In the lab, unstrained BN (hexagonal, P63/mmc) shows a band gap of 6.4 eV (approximate). When w-BN (P6_3mc) (biaxially strained by -2% in the (10-10) plane) is calculated with AM05, the calculated band-gap energy is 4.86 eV.
We ran DFT (PBE) on tetragonal K2TaNbO6 (P4mm) (uniaxially strained by +0.75% along [100]) and found that its unit-cell edge length c is 8.190 Å, its density is 5.608 g cm⁻³, its mean NN distance is 2.124 Å, its shortest O–X distance (X in the first shell) is 1.882 Å, its maximum first-shell O–neighbour separation r_max is 2.025 Å and its average transverse strain is -0.227 %.
We ran DFT (PBEsol) on C14 SrMg2 (P6_3/mmc) and found that its density is 2.477 g cm⁻³, its mean NN distance is 3.321 Å and its mean bond length between the Sr site and its 16 nearest neighbours is 3.776 Å.
When trigonal Rb2ZnCuCl6 (P-3m1) is calculated with DFT (r2SCAN), the atomic volume is 25.2 A^3/atom.
We ran DFT (PBEsol) on orthorhombic NaLi2F3 (Immm) (at a pressure of 4.5 GPa) and found that its maximum first-shell Na–neighbour separation r_max is 2.186 Å and its volumetric change is -6.255 %.
We ran HSEsol on cubic Ba2ZrTiO6 (Fm-3m) and found that its calculated minimum vertical band gap is 3.709 eV.
When monoclinic YLuTaNbO8 (P2) is calculated with mBJ, the m_e* is 3.74 m0.
When tetragonal RuWO5 (I4mm) is calculated with rSCAN, the net magnetization is 0.22 Bohr magnetons per atom.
When monoclinic Mg2CdSnO4 (Pm) (at a pressure of 2 GPa) is calculated with rev-vdW-DF2, the lattice parameter along the a axis is 3.455 Å, the cell parameter along the b axis is 4.030 Å, the unit-cell edge length c is 7.364 Å, the density is 5.629 g cm⁻³, the mean NN distance is 2.091 Å and the shortest Sn–X distance (X in the first shell) is 2.202 Å.
We ran DFT (LDA) on GaAl3As3Sb (Cm) (+1.5% shear strain between [001] and [010]) (remark: doubtful) and found that its m_e* is 0.28 m0.
We ran DFT (PBEsol) on MgCdIn4O8 (F-43m) and found that its lattice parameter along the a axis is 9.089 Å, its density is 6.405 g cm⁻³, its mean NN distance is 2.134 Å, its shortest O–X distance (X in the first shell) is 2.070 Å and its maximum first-shell O–neighbour separation r_max is 2.208 Å.
When Zn3STe2 (P-3m1) is calculated with DFT (PBE), the formation enthalpy is -0.23 eV atom⁻¹.